Computed values

* gahnite (ZnAl2O4), ion: Cu, by: interstitial, directions: 1: HSE06 (on a learned potential's structures, which DFT didn't relax again where its forces were small, with any size correction from that potential's own relaxations, and in HSE06's lattice) lowest barrier to long-range interstitial Cu migration with the HSE06 hybrid functional 0.14 eV